rigid-ion Morse (force field) gives orthorhombic ordered Ge0.5Si0.5O2 [Cmmm, No. 65] (biaxially strained by -1% in the (001) plane) a volume of 8.8 Å³/atom.
PBEsol gives monoclinic ordered HfSnS3.5Se0.5 [Cm, No. 8] (biaxially strained by -2% in the (001) plane) an energy relative to the unstrained cell of 6.270 meV/atom and a mean in-plane stress, positive in tension of -2.167 GPa.
r²SCAN+rVV10 predicts that γ-InSe has a calculated band gap of 0.80 eV. Experiment gives it a band gap of 1.29 eV (γ).
PBE+D3(BJ) gives LiAgCl2 [R-3m] an energy of formation of -1.32 eV/atom.
r²SCAN+rVV10 gives orthorhombic YV2CoH6 [Amm2, No. 38] (constrained to the ScV2CoH6 lattice) a density of states within about 0.2 eV of the Fermi level of 0.470 states/eV per atom.
PET-OMAD-S (machine-learned potential) predicts that GaAlBN3 [P3m1] has an elastic constant C44 of 104.3 GPa.
rVV10 gives hexagonal MoPtS4 [P-6m2, No. 187] a density of states within about 0.2 eV of the Fermi level of 0.528 states/eV per atom.
rVV10 predicts that orthorhombic GaB3N2As2 [Pmm2, No. 25] has a longest distance from As to its first shell of neighbours of 2.145 Å.
r2SCAN gives HgZnS2 [P63mc] a lowest optical phonon at the zone centre (negative if imaginary) of 23.43 cm⁻¹.
PBE predicts that monoclinic SnSi3CGe3 [Cm, No. 8] ((001) biaxial strain, ε∥ = -2.25%, ε⊥ = 0) (remark: doubtful: the gap is so narrow that the bands may be inverted) has a mean electron mass of 0.23 m_e.
PBE gives monoclinic HfMoO5 [Pm, No. 6] (+3% [100] uniaxial strain, lateral dimensions fixed) a mean distance to the nearest neighbour of 1.890 Å, a shortest distance from O to its first shell of neighbours of 1.789 Å and a longest distance from O to its first shell of neighbours of 2.287 Å.
HSE06 gives tetragonal InGa2P3 [I-4m2, No. 119] a calculated smallest direct gap of 2.157 eV.
PBE predicts that cubic Fe12Ni11C6 [Fm-3m, No. 225] has an energy of formation of 0.11 eV/atom.
MACE-MPA-0 (machine-learned potential) predicts that rhombohedral ordered NaTa0.5Nb0.5O3 [R-3, No. 148] has an elastic constant C44 of 24.58 GPa, a Poisson's ratio (Hill average) of 0.326, a longitudinal speed of sound in a polycrystal of 6.028 km/s, a transverse speed of sound in a polycrystal of 3.064 km/s and an elastic Debye temperature of 442.8 K.
PBEsol predicts that rhombohedral InGaZnO4 [R3m, No. 160] (biaxially strained by -1% in the (0001) plane) (remark: doubtful) has a hole mass (harmonic mean over directions) of 1.030 m_e.
LDA predicts that Fe3Ni3Se8 [C2/m] has a lattice constant a of 11.53 Å, a lattice constant b of 3.517 Å, a lattice constant c of 11.88 Å, a density of 7.620 g/cm³, a mean distance to the nearest neighbour of 2.330 Å and a β of the conventional cell of 118.1 °.